NiCl2 bulk phase (R-3m), etch reaction NiCl2(s) + Hhfac(g) → NiCl(hfac)(g) + HCl(g); rev-vdW-DF2//r2SCAN+rVV10 (remark: only r2SCAN+rVV10 has a lab check's verdict); overall reaction energy per atom removed: 1.92 eV
ordered Hf0.5Zr0.5O2 (Pc), magnesium at the hafnium position, an ordered alloy, in its lowest form at each charge; HSE06 (remark: the supercell may bias an open shell's anisotropy; not checked against measurements); defect level E(-1/-2) − Ev, hydrostatic strain with ΔV/V₀ = -1.5%: 1.109 eV; defect level E(-1/-2) − Ev, hydrostatic strain with ΔV/V₀ = +1.5%: 1.066 eV; Fermi level above EV at which the stable charge state changes between -1 and -2, with -2% biaxial strain in the (001) plane: 1.165 eV; Fermi level above EV at which the stable charge state changes between -1 and -2, with +2% biaxial strain in the (001) plane: 1.025 eV; Fermi level above EV at which the stable charge state changes between -1 and -2, at -1% strain under uniaxial stress along [100]: 1.084 eV; Fermi level above EV at which the stable charge state changes between -1 and -2, at +1% strain under uniaxial stress along [100]: 1.091 eV
SiH2I2 on the hydroxylated (0001) surface of hexagonal La2O3 carrying 10.0 OH groups per nm², coverage 0.83 per nm², intact; r2SCAN+rVV10 (remark: not checked against measurements; partly dissociated, with a bond stretched by over 18%; distant slab atoms move, so it may depend on the cell's size; one of several forms of this termination; the surface is metastable, as it has a lower form; at best metastable, as a reacted form is lower in r2SCAN+rVV10; a bond of the surface opens); adsorption energy, defined as E(adsorbate/surface) − E(surface) − E(free adsorbate): -1.40 eV
gaseous ReO3(NH2), name: amidotrioxorhenium; ωB97M-V//ωB97X-D3(BJ) (remark: not checked against measurements; unsure, as CCSD(T) disagrees); vertical electron affinity EA_v: 1.00 eV; negative-ion vertical detachment energy: 2.26 eV
melt-quenched TaN film of about 10 Å thickness between two fcc Al(111) crystals, the lowest in energy of 3 small samples, listed from the bottom up, close-packed rows parallel, the two leads twinned; PBEsol + Landauer transport (remark: the same calculation in r2SCAN missed its lab check on sharp joins of pure metals; a learned potential made the glass; the film is partly ordered); RA: 3.62 fΩ m²; electron reflection coefficient R (mean): 84.3 %; Landauer conductance divided by cross-sectional area: 0.2330 ×10¹⁵ S/m²
GaAs, hydrogen at the arsenic position, charge +2, H relaxed off the site, no free-carrier scattering, 1e20 defects/cm³; r2SCAN + T-matrix and Boltzmann transport (remark: this method missed its lab check on dopants that give free carriers; the defect's scattering is probably a little low; rough, as an atom is too loosely held to be harmonic); mean phonon-defect scattering rate τ⁻¹ at a frequency of 0.5 THz: 0.50 ns⁻¹; mean phonon-defect scattering rate τ⁻¹ at a frequency of 1 THz: 12 ns⁻¹; mean phonon-defect scattering rate τ⁻¹ at a frequency of 1.5 THz: 110 ns⁻¹; mean phonon-defect scattering rate τ⁻¹ at a frequency of 2 THz: 120 ns⁻¹; mean phonon-defect scattering rate τ⁻¹ at a frequency of 3 THz: 97 ns⁻¹; mean phonon-defect scattering rate τ⁻¹ at a frequency of 4 THz: 74 ns⁻¹
the gas-phase dissociation GeH3(OH)⁺ → GeH3⁺ + OH; ωB97M-V//ωB97X-D3(BJ) (remark: not checked against measurements); dissociation energy at 0 K: 1.48 eV
ring-opening step cyclo[CCH(O)CCHCHCH]* -> CCHCHCHCCHO* on the Mo(111) surface; optB88-vdW//rev-vdW-DF2 (remark: not checked against measurements); reaction energy with each species adsorbed separately: -0.36 eV